Calculated properties

Within GAM, PbSn4Te5 [No. 12] (remark: doubtful: the gap is so narrow that the bands may be inverted) is found to have an electron effective mass of 0.12 m_e. Within optB88-vdW, YAgSSe [No. 4] (at 6 gigapascals) is found to have an electron effective mass of 0.51 m_e. orthorhombic CsPbBr3 (biaxial ε∥ = -0.5%, (010) plane) was studied in PBEsol, where its electron effective mass equals 0.65 m_e. Sc2GeO5 [No. 15] (uniaxially strained by -1% along [010]) was studied in r2SCAN+rVV10, where its electron effective mass equals 0.85 m_e. Ba2ScBiPb2O9 [No. 65] (lattice parameters set to Ba2ScBiTi2O9 values) was studied in r2SCAN, where its electron effective mass equals 0.43 m_e. C30H36Br2N2O4 [No. 2] (at 1.5 gigapascals) was studied in HISS, where its electron effective mass equals 2.68 m_e. Au2HgSiS3Se [No. 8] was studied in PBEsol (remark: doubtful: the gap is so narrow that the bands may be inverted), where its electron effective mass equals 0.29 m_e. Within rVV10, C18H8N4O2 [No. 12] (at 2 gigapascals) (remark: doubtful) is found to have an electron effective mass of 1.21 m_e. C9H9ClN2O2 [No. 2] (biaxial ε∥ = +2.4%, (001) plane) was studied in LDA, where its electron effective mass equals 2.66 m_e. Zn2Sb2O7 [C2/m] was studied in AK13, where its electron effective mass equals 0.38 m_e. Within r2SCAN+D3(BJ), Rb3TeO3F3 [No. 146] is found to have an electron effective mass of 0.68 m_e. Ge6SSe3Te2 [No. 156] (biaxial ε∥ = +3%, (0001) plane) was studied in r2SCAN, where its electron effective mass equals 0.29 m_e. CsKHgPb [No. 40] was studied in TASK, where its electron effective mass equals 0.76 m_e. Mg2GeSn3O6 [Cm] was studied in r2SCAN, where its electron effective mass equals 0.76 m_e. KLaSn2O6 [No. 123] was studied in PBEsol, where its electron effective mass equals 0.21 m_e. wolframite-type FeVO4 was studied in r2SCAN (remark: doubtful), where its electron effective mass equals 1.50 m_e.